triclinic As4SO3 (No. 1) by r2SCAN+D3(BJ) (remark: doubtful: the cell and its end members may not have kept one structure) => energy of mixing from AsS and AsO in the C2/m structure 33.02 meV/atom
As2SO (P-1) by HSE06+D3(BJ) (remark: doubtful: it includes the strain energy of another functional's geometry) => energy of mixing from AsS and AsO in the C2/m structure 30.96 meV/atom
triclinic As4S3O (No. 1) by rVV10 (remark: doubtful: the cell and its end members may not have kept one structure) => energy of mixing from AsS and AsO in the C2/m structure 16.19 meV/atom